NaCa2InF8 (Pmmm) by DFT-r2SCAN → energy separation between the two highest valence bands 0.48 eV
NaCaF4 (C2/m) by DFT-r2SCAN → average volume per atom 13 Å³ per atom
Ti2WC3 (C2/m) by DFT-r2SCAN → Drude plasma frequency 4.68 eV, rms electron group velocity at EF 5.19 ×10⁵ m/s, ρ0 × λ 12.8 ×10⁻¹⁶ Ω m², lowest Drude plasma frequency 4.28 eV, maximum plasma energy ħω_p 5.07 eV, ρ × λ (best axis) 10.9 ×10⁻¹⁶ Ω m²
La4RhPt (P21/m) by DFT-r2SCAN → CIE L* 79, CIELAB a* 1, b* value 8, C*ab 8
KSrBiHfO6 (F-43m) by r²SCAN shifted to the HSE06 gap → n∞ 2.01, electronic contribution to the dielectric constant 4.03, RI at 589 nm 2.06, Vd 24, photon energy hν at the 1 per micron onset of direct absorption 4.14 eV, calculated absorption onset energy minus bandgap 0.91 eV
ZrNi2As (P63/mmc) by DFT-r2SCAN → stiffness coefficient c11 281 GPa, stiffness coefficient c12 163 GPa, stiffness coefficient c13 108 GPa, stiffness coefficient c33 265 GPa, stiffness coefficient c44 77.6 GPa
HfV6Sn4 (R-3m) by DFT-r2SCAN → maximum ρλ over the transport axes 52.1 ×10⁻¹⁶ Ω m², charge-current spin polarization Pj 16 %
Cs6H5Br (C2/m) by r²SCAN+rVV10 → CBM effective mass 0.90 m_0